α-cristobalite SiO₂(101) surface with 4.9 single silanol groups per nm², gain peak (mostly the symmetric C-H stretch of CH3 bonded to N) in the infrared difference spectrum (after less before, reacting groups only, field normal to the surface, 20 cm-1 line width) of the step O-H* + HfCp(NMe2)3 → O-Hf(NMe2)3* + CpH, computational cell 1.6 nm² in area by r2SCAN+rVV10 (remark: such values missed their lab check in r2SCAN+rVV10; the product may have lower forms) -> harm. freq. 2933 1/cm
aminated m-HfO₂(001) (bridging NH₂: 3.8 nm⁻², bridging OH: 3.8 nm⁻²), band of the bend of OH bonded to two Hf (the lower in wavenumber of 2 such; one mode per cell) at the reacting site before the step N-H* + SiMe3(NMe2) → N-SiMe3* + HNMe2, computational cell 1.1 nm² in area by r2SCAN+rVV10 (remark: such values missed their lab check in r2SCAN+rVV10) -> harm. freq. 836 1/cm, harmonic band position after H → D exchange 604 1/cm
NH₂/NH-terminated β-Si₃N₄(0001) (6.0 NH₂ nm⁻², 6.0 NH nm⁻²), loss peak (mostly the twist of CH2 bonded to C and N) in the infrared difference spectrum (after less before, reacting groups only, field normal to the surface, 20 cm-1 line width) of the step N-Hf(NH2)(NEtMe)2* + NH3 → N-Hf(NH2)2(NEtMe)* + HNEtMe (earlier: Hf(NEtMe)4 binds at N-H and loses NEtMe as HNEtMe, then NH3 replaces the grafted group's NEtMe with NH2, releasing HNEtMe), computational cell 1.5 nm² in area by r2SCAN+rVV10 (remark: such values missed their lab check in r2SCAN+rVV10; the product may have lower forms) -> harm. freq. 1331 1/cm
Si(110) covered with hydrogen except at the reacting site, band of the umbrella of GeH3 bonded to Ge (one mode per cell) at the reacting site after the step Ge2H6(g) → Ge2H5* + H* (at two bonded surface atoms (bare Si and bare Si)), computational cell 1.3 nm² in area by rev-vdW-DF2 (remark: the product may have lower forms) -> harm. freq. 758 1/cm
uncovered (0001) face of ruthenium, band of the rock of CH2 bonded to C and Ru (mixed with the bend of CH bonded to two C, Pt and Ru; twist of CH2 bonded to C and Ru; the higher in wavenumber of 2 such; one mode per cell) at the reacting site after the step Pt(MeCp)Me3 → C9H15Pt* + H* (Pt(MeCp)Me3 dissociates at a C-H bond of the ring's methyl), computational cell 1.0 nm² in area by PBEsol (remark: such values missed their lab check in r2SCAN+rVV10; the product may have lower forms) -> harm. freq. 649 1/cm
beta-gallium oxide, Gaᵢ–C_O complex, charge +3, at a 3-fold site of O, C1 symmetry, further mode above the host's phonon bands: the only one, largest on an O with 3 Ga as neighbours by r2SCAN -> harm. freq. 857 1/cm
hydroxyl-terminated α-Al₂O₃(0001) (15.3 μ-OH/nm²), band of the symmetric Al-O stretch of OH bonded to two Al and Ru (mixed with the Al-O stretch of O bonded to two Al and Ru; one mode per cell) at the reacting site after the step O-H* + RuCp2 → O-Ru(C5H5)* + CpH, computational cell 1.4 nm² in area by r2SCAN+rVV10 (remark: such values missed their lab check in r2SCAN+rVV10; the product may have lower forms; less sure, as it couples to atoms that were held) -> harm. freq. 646 1/cm
amorphous InGaZnO₄ with 6.9 OH/nm², band of the umbrella of CH3 bonded to C (3 modes per cell) at the reacting site before the step O-SiH2(NHtBu)* + H2O → O-SiH2(OH)* + tBuNH2 (earlier: SiH2(NHtBu)2 binds at O-H and loses NHtBu as tBuNH2), computational cell 1.2 nm² in area by r2SCAN+rVV10 (remark: such values missed their lab check in r2SCAN+rVV10; one small patch, and a learned potential made the glass) -> intensity-weighted mean harmonic frequency 1390 1/cm, harmonic band position after H → D exchange 1078 1/cm